According to GGA-PBEsol, NiCuGa (Amm2) has a K<sub>0</sub> of 132 GPa. At the GGA-PBEsol level, Ca2Rh2Zn (Immm) shows a K<sub>0</sub> of 83 GPa. At the Stillinger-Weber (force field) level, Cd<sub>2</sub>HgSTe<sub>2</sub> (I-4m2) shows a K<sub>0</sub> of 47 GPa. According to PET-MAD-S 1.6 (machine-learned potential), Li<sub>2</sub>Cu<sub>2</sub>TiS<sub>4</sub> (I-42m) has a K<sub>0</sub> of 43 GPa. According to PET-OMAD-S (machine-learned potential), Y<sub>3</sub>ScO (Pm-3m) has a K<sub>0</sub> of 68 GPa. At the EAM (force field) level, PdAuAg (I4mm) shows a K<sub>0</sub> of 148 GPa. According to MACE-MPA-0 (machine-learned potential), MgHg<sub>2</sub>ZnTe<sub>4</sub> (R3m) has a K<sub>0</sub> of 36 GPa. According to HSE06, Ba<sub>2</sub>Ag (I4/mmm) has a K<sub>0</sub> of 15 GPa. At the SevenNet-0 (machine-learned potential) level, CuAsTe (Pmn2<sub>1</sub>) shows a K<sub>0</sub> of 76 GPa. According to PET-OMat-S (machine-learned potential), La2Ir3Ga (R-3m) has a K<sub>0</sub> of 141 GPa. According to GGA-PBEsol, TaRuRh<sub>2</sub> (P4/mmm) has a K<sub>0</sub> of 298 GPa. According to GGA-PBEsol, Sc5AgS8 (F-43m) has a K<sub>0</sub> of 78 GPa.